DFT results

Q: What does DFT (r2SCAN) give for Au_{Pd} in palladium (1 in 27) (remark: doubtful: it includes the strain energy of another functional's geometry)?
A: The substitutional energy is -0.20 eV.

Q: What does DFT (PBE) give for Mg_{Cd} (site 1 of 2) in Cd2ZnS3 in P3m1, #156 (1 in 8)?
A: The substitutional energy is -1.58 eV.

Q: What does PET-MAD-S 1.6 (machine-learned potential) give for In_{Al} (site 1 of 4) in CuAl7 in C2/m, #12 (1 in 21)?
A: The substitutional energy is 0.81 eV.

Q: What does DFT (PBEsol) give for Cl substituting for N (next to 4 Hf, 1 Nb and 1 Zr) in Hf2ZrNbN4 in Cmmm (1 in 16) (remark: doubtful)?
A: The substitutional energy is 4.57 eV.

Task: estimate the PBE+D3 result for Si_{N} (site 2 of 2) in B3N2P in R32, #155 (1 in 12) (remark: doubtful: it includes the strain energy of another functional's geometry).
Answer: substitutional energy 3.16 eV

Task: estimate the DFT (r2SCAN) result for W_{Nb} in Hf2Zr3NbN6 in P3m1, #156 (1 in 4) (remark: doubtful: it includes the strain energy of another functional's geometry).
Answer: substitutional energy 2.56 eV

Q: What does RPBE give for Sn_{Sb} in Al3As2Sb in P3m1, #156 (1 in 4) (remark: doubtful: it includes the strain energy of another functional's geometry)?
A: The substitutional energy is 1.11 eV.

Task: estimate the DFT (PBE) result for Ti_{Sc} in CsCl-type ScAg (1 in 16).
Answer: substitutional energy 1.13 eV

Q: What does PET-OMAD-S+D3(BJ) (machine-learned potential) give for Cu_{Hg} (next to 3 Se and 1 Te) in ordered HgSe0.5Te0.5 in R3m, #160 (1 in 14)?
A: The substitutional energy is 0.48 eV.

Q: What does DFT (PBE) give for Sn_{Ga} in Sc2InGaO6 in R3, #146 (1 in 4) (remark: doubtful: it includes the strain energy of another functional's geometry)?
A: The substitutional energy is 2.01 eV.

Q: What does DFT (r2SCAN) give for Se substituting for Sb (site 5 of 6) in InGaSb2 in P3m1 (1 in 18) (remark: doubtful: it includes the strain energy of another functional's geometry)?
A: The substitutional energy is -0.49 eV.

Task: estimate the SevenNet-l3i5 (machine-learned potential) result for Al substituting for Si (site 1 of 5) in GeSi5C5Sn in P3m1 (1 in 20).
Answer: substitutional energy 0.33 eV

Q: What does DFT (PBEsol) give for N substituting for Se in WSSe in P-6m2 (1 in 8) (remark: doubtful: it includes the strain energy of another functional's geometry)?
A: The substitutional energy is 0.44 eV.

Q: What does SevenNet-l3i5 (machine-learned potential) give for Ni_{Cu} in WCuAl4 in Cmme, #67 (1 in 6)?
A: The substitutional energy is -0.78 eV.

Task: estimate the DFT (PBEsol) result for Fe_{Zn} in ZnTlGaO4 in R3m, #160 (1 in 4) (remark: doubtful).
Answer: substitutional energy 0.78 eV

Q: What does DFT (LDA) give for Hf_{Zr} in ZrWC2 in R-3m, #166 (1 in 7) (remark: doubtful: it includes the strain energy of another functional's geometry)?
A: The substitutional energy is -0.17 eV.

Q: What does DFT (PBE) give for Ge substituting for Sb in In3As2Sb in I-4m2 (1 in 5) (remark: doubtful)?
A: The substitutional energy is 0.79 eV.

Task: estimate the BLYP result for Zn_{Ga} (site 2 of 4) in CdGa4As4Se in Cm, #8 (1 in 12) (remark: doubtful: it includes the strain energy of another functional's geometry).
Answer: substitutional energy 0.60 eV

Task: estimate the DFT (PBE) result for B substituting for C (site 1 of 2) in TaC in P63mc (1 in 16) (remark: doubtful).
Answer: substitutional energy 1.07 eV

Task: estimate the DFT (PBE) result for P_{Se} in Ge3SSeTe in Cm, #8 (1 in 4).
Answer: substitutional energy 0.90 eV

Q: What does SevenNet-l3i5 (machine-learned potential) give for Sb_{S} in a sheet of gallium monosulfide (1 in 18)?
A: The substitutional energy is 1.95 eV.

Task: estimate the MACE-MPA-0 (machine-learned potential) result for Zn_{Al} (next to 10 Al and 3 Co) in Co2Al5 in P63/mmc, #194 (1 in 20).
Answer: substitutional energy 0.39 eV

Q: What does DFT (PBE) give for Zn substituting for In in In in Fm-3m (1 in 27)?
A: The substitutional energy is 0.41 eV.

Task: estimate the SevenNet-l3i5 (machine-learned potential) result for Rb_{Ba} in BaRh2 in Fd-3m, #227 (1 in 8).
Answer: substitutional energy 1.91 eV